First-principles data

At the HSE06 level, O interstitial defect in amorphous InGaZnO4, cooling rate = 270 K/ps (at a site where it rests at charge 0 as a peroxide ion, with O bonded to Zn at 2.00 Å, In at 2.09 Å, and O bonded to In at 2.12 Å, Zn at 2.27 Å, Zn at 2.32 Å) (remark: a learned potential made the glass; not checked against measurements, and a related check on crystals missed; a single hole may be bound too weakly; one site in one model; includes a lasting rearrangement of the glass) shows a correlation energy U of 0.14 eV.
According to PW6B95-D3(BJ)//ωB97X-D3(BJ), the gas-phase protolysis Ru(CH3)Cp(CO)2 + HBr → RuCpBr(CO)2 + CH4 (remark: the same calculation in ωB97M-V missed its lab check on activation energies) has a 298 K enthalpy of the transition structure for elementary step 1 of 2 on the singlet PES relative to infinitely separated reactants of 68.3 kJ mol⁻¹.
According to TASK on r²SCAN geometries, heavily lithium-doped ZnTe (F-43m, 1.1×10²¹ dopant atoms/cm³ on 6.25% of the zinc sites) (periodic array of neutral dopants, at the undoped r2SCAN+rVV10 lattice, no spin-orbit coupling) (remark: the same calculation in HSE06 missed its lab check) has a ΔEBM (pristine host, rigid-band model, equal hole density) of 0.452 eV, an optical effective mass of the undoped host at the same hole concentration in the rigid-band approximation of 0.537 m₀ and an unscreened Drude plasma frequency of the pure host with equivalent rigid-band hole doping of 1.69 eV.
At the r²SCAN on HSE06 geometries level, the S_O-S_O complex in ZnO (charge +1, spin 1/2, about Cs symmetry, nucleus: Zn with 3 O at 1.94 to 1.95 Å and 1 S at 2.28 Å, 2.28 Å from the atom with the most spin, mean of 2 alike) (remark: this charge is never the stable one) shows a ⁶⁷Zn quadrupolar coupling constant CQ of 14.6 MHz and a Voronoi atomic spin population ρ of 0.004 electrons.
According to HSE06, the N_B-C_B complex in h-BN in #194 (at the measured lattice, charge -1, C1 symmetry) (remark: the structure may be metastable in r2SCAN) has a shortest C–N bond length at the defect of 1.276 Å and an interatomic distance d_N–N from the defect N, averaged over 2 adjacent N atoms of 1.443 Å.
At the HSE06 ΔSCF on r²SCAN+rVV10 geometries level, a surface Ge atom (bonded to 3 Ge, and to W of the adsorbate; 0.2 Å below the adsorbate-free surface's top heavy atom) beside reacted W(CO)6 (split into C5O5W (on Ge) and CO (on Ge)) on adsorbate-free Ge(100) with buckled Ge-Ge dimers in a p(2×2) arrangement (coverage 0.78 per nm²) (remark: its lab check passed, but had no case like this; a 3p hole stands in for the 3d one; other products may be lower) shows a Ge 3d5/2 binding energy (referenced to the vacuum level of the adsorbate-free surface, calibrated to one measured line) of 33.85 eV and a Ge 3d5/2 core-level shift with respect to the substrate line of 0.03 eV.
At the r2SCAN level, an O atom (bonded to 3 In and 1 Ga; 3.41 Å from the defect) at interstitial H (charge -1; as a hydroxyl; nearest metals In at 2.5 Å, In at 2.5 Å, In at 2.8 Å, In at 3.0 Å and In at 3.3 Å) in a-InGaO (In:Ga = 3:1) (remark: such values missed their lab check; a learned potential made the glass; it may ionize in a larger cell; metals trap two of the electrons, and in HSE06 such forms are almost never as stable as charge +1; includes a lasting rearrangement of the glass) shows an electric quadrupole coupling constant C_Q of the O-17 nucleus of 2.37 MHz and a η (EFG) of 0.44.
According to HSE06 on r²SCAN geometries, an O atom (bonded to 4 In; 3.61 Å from the defect) at an O vacancy (charge +2; the missing O was bonded to 3 In and 1 Zn; nearest metals In at 2.3 Å, In at 2.5 Å, In at 2.6 Å, In at 2.8 Å and Zn at 2.9 Å) in a-InZnO (In:Zn = 2:1) (remark: such values missed their lab check; a learned potential made the glass; includes a lasting rearrangement of the glass) has an electric quadrupole coupling constant C_Q of the O-17 nucleus of 2.21 MHz.
At the level of a collision-limit estimate on r²SCAN-D4//PBE0-D3(BJ), the gas-phase reaction WOF4(NCMe) → WOF4 + MeCN (NCMe: acetonitrile) (remark: not checked against measurements) shows an upper bound on log10(k∞/s⁻¹) at 200 °C of 9.3, an upper bound on log10(k∞/s⁻¹) at 300 °C of 10.7 and an upper bound on log10(k∞/s⁻¹) at 400 °C of 11.7.
According to RPBE, substitutional P–V_Ni pair diffusion along the Σ3 (111)[1-10] symmetric tilt grain boundary in CsCl-type NiAl (remark: not checked against measurements; a path might leave an antisite behind; a lower path may exist) has an energy barrier to migration along [1-10] of 1.77 eV, an energy barrier to migration along [11-2] of 1.77 eV, a lowest-direction migration energy relative to bulk of -0.04 eV and a migration barrier in the easiest direction minus the bulk's, plus the segregation energy of -1.39 eV.
According to r²SCAN ΔSCF on r²SCAN+rVV10 geometries, an F atom (in ClF; bonded to Cl, and to Hf of the surface) of reacted ClF3 (split into ClF2 (on Hf) and F (on Hf)) on amorphous HfO2 bearing 6.7 fluorine atoms per square nanometer (coverage 0.84 per nm²) (remark: its lab check passed, but had no case like this; one small patch, and a learned potential made the glass; the surface is metastable, as it has a lower form; other products may be lower; less sure, as electrons probably drifted into a level that the hole pulls down) has a F 1s binding energy (referenced to the vacuum level of the adsorbate-free surface, calibrated to one measured line) of 690.98 eV.
According to r2SCAN, an O atom (bonded to 1 In, 2 Ga and 1 Zn at 1.98 to 2.15 Å) in amorphous InGaZnO_x (In/Ga/Zn molar ratio 3/2/1) (defect-free, quenched sample 6) (remark: such values missed their lab check; a learned potential made the glass) has an electric quadrupole coupling constant C_Q of the O-17 nucleus of 2.13 MHz and a η (EFG) of 0.74.
According to r2SCAN, the point defect Y_Al in cubic ordered Ga0.25Al0.75P in #215 (an ordered alloy) has a Bader charge of the Y atom in charge state 0 of 1.84 e.
At the HSE06 on r²SCAN+rVV10 geometries level, a bilayer of WSiGeN4 (N-Si-N-W-N-Ge-N from the bottom) on WSi2N4 in AbBcBbA CbBaBbC stacking (sites lettered from the bottom, anions in capitals, strained to a common lattice) (remark: not checked against measurements) shows a VB edge position at Γ relative to E_vac on the upper side of -5.972 eV, a VBM weight on layer 1 from the bottom of 30 %, a VBM weight on layer 2 from the bottom of 70 %, a K-valley conduction band edge Ec relative to the vacuum level on the upper side of -3.533 eV, a fraction of the CBM state localized on layer 1 from the bottom of 0.00 % and a fraction of the CBM state localized on layer 2 from the bottom of 100 %.
According to r2SCAN, an O atom (bonded to 2 In and 1 Ga; 3.73 Å from the defect) at interstitial H (charge -1; as a hydroxyl; nearest metals In at 2.6 Å, In at 2.8 Å, In at 2.8 Å, In at 2.8 Å and Ga at 2.8 Å) in a-InGaO (In:Ga = 2:1) (remark: such values missed their lab check; a learned potential made the glass; metals trap two of the electrons, and in HSE06 such forms are almost never as stable as charge +1; includes a lasting rearrangement of the glass) has an electric quadrupole coupling constant C_Q of the O-17 nucleus of 5.58 MHz and a η (EFG) of 0.19.
At the LC-ωPBE-D3(BJ)/SMD//B3LYP-D4 level, Ge-Ge bond cleavage by F⁻ in the germanium cluster model GeH2(GeH3)-GeH3 in water (1 further explicit water, etchant at 1 mol/L, direct path with no adduct) (remark: this method missed its lab check; with so few waters the separated reactants lie too high, so the etchant seems too reactive) shows a free energy of the pre-reaction complex with respect to the isolated reactants at 25 °C of 24.7 kJ mol⁻¹, a G_rel of the intermediate after bond scission and attachment of a new group to the center (25 °C, reference: separated reactants) of 124.5 kJ mol⁻¹, a free energy of the Ge–O bond-forming/H-transfer transition state TS2 at 25 °C relative to the reactants at infinite separation of 138.0 kJ mol⁻¹ and a free energy of the product complex with respect to the isolated reactants at 25 °C of 56.3 kJ mol⁻¹.